Simulation summary

LAK on r2SCAN+rVV10 geometries run on 2H-MoS2 (P63/mmc) with Os on 4.17% of the Mo sites (7.7×10²⁰ cm⁻³), bulk layered crystal, periodic array of neutral dopants, at the undoped r2SCAN+rVV10 lattice, site symmetry mm2, no spin-orbit coupling (remark: not checked against measurements) finished: VBM shift upon doping, with host-core alignment = -0.078 eV, valence-band-edge spectral weight after doping = 85 %, Os contribution to the valence band maximum = 7.4 %, ΔEC on doping (host-core aligned) = -0.023 eV, unfolded spectral weight of the conduction band minimum = 71 %, Os-projected weight of the conduction-band edge = 1.3 %
harmonic transition-state theory on r2SCAN+rVV10//rev-vdW-DF2 run on the reaction HCOOH* → HCOO* + H* on Ru(10-15) precovered with 1.2 dmbd per nm², 1.69 nm² cell, dmbd: 2,3-dimethylbutadiene (remark: the same calculation in rev-vdW-DF2 missed its lab check on clean surfaces' barriers; an adsorbed state may be short-lived) finished: log₁₀ of the forward rate constant kf (s⁻¹) at 200 °C = 9.7, log₁₀ of the forward rate constant kf (s⁻¹) at 300 °C = 10.4, log₁₀ of the forward rate constant kf (s⁻¹) at 400 °C = 11.0
r2SCAN+rVV10 run on adsorbed niobium cluster of 2 atoms on single-layer WS2, unreacted with the surface (remark: this method missed its lab check) finished: energy of the heaped or upright form relative to the flat-lying form = 1.07 eV
CCSD(T)//ωB97X-D3(BJ) run on gaseous MnCp(OH), name: (cyclopentadienyl)(hydroxo)manganese (remark: not checked against measurements) finished: vertical IE = 8.10 eV, adiabatic ionization energy (AIE) = 7.84 eV
r2SCAN on r2SCAN+rVV10 geometries run on hydroxylated (001) surface of anatase TiO2 with 4.7 terminal OH groups per nm², F atom (bonded to Mo; F-Mo 1.84 Å; one of 2 alike) of intact adsorbed MoF6, coverage 0.78 per nm² (remark: the real surface's full reconstruction is left out; at best metastable, as a reacted form is lower; less sure, as electrons probably drifted into a level that the hole pulls down) finished: Bader charge of F with the core hole (hole charge included) = 0.06 e, ΔN_Bader of the adsorbate (core-hole state minus ground state, overestimates charge transfer) = 0.36
r2SCAN ΔSCF run on ZrSiO4 (I41/amd), Al on Si's site next to F on O's site, charge 0, atom: O with 1 Al at 1.70 Å and 2 Zr at 2.05 to 2.22 Å, 1.7 Å from the defect (remark: such values missed their lab check) finished: O 1s core-level shift (CLS) referenced to the ideal bulk crystal = -0.74 eV, initial-state contribution to the O 1s core-level shift relative to the perfect crystal = -0.62 eV, core-hole screening component of the oxygen 1s XPS chemical shift vs. the defect-free crystal = -0.12 eV
binary-encounter-Bethe (BEB) theory on Hartree-Fock orbitals with an ωB97M-V threshold run on gaseous XeF, name: xenon monofluoride (remark: this method missed its lab check; its ionization threshold is unsure) finished: total electron-impact ionization cross section at the peak = 5.69 Å²
ωB97M-V/SMD//B3LYP-D4 run on the aqueous cleavage of the Si-C bond of SiF3-CH2CH2SiH3 (a cluster model of SiC or SiCO) by OH⁻, 3 further explicit waters, etchant at 1 mol/L, associative path (remark: this method missed its lab check) finished: Δ‡G at 25 °C (greatest increase from the reactants or any preceding local minimum) = 142.3 kJ mol⁻¹, log₁₀(k_TST/s⁻¹) per bond (25 °C, [etchant] = 1 M) = -12.1, log k2 (Eyring, per bond, k2 in M⁻¹ s⁻¹, 25 °C, infinite dilution) = -3.0